At the DFT (PBEsol) level, HfO2 (Pca21) (at 10 GPa) shows a wavenumber of the lowest-lying optical phonon at the Brillouin zone centre (negative if imaginary) of 135.4 1/cm, an average lattice thermal conductivity at room temperature of 17.15 W/(m·K) and a directionally averaged lattice thermal conductivity at room temperature without isotope scattering of 17.23 W/(m·K). In experiments on HfO2 (monoclinic, P21/c) at ambient pressure, the thermal conductivity is 1.14 W/(m K).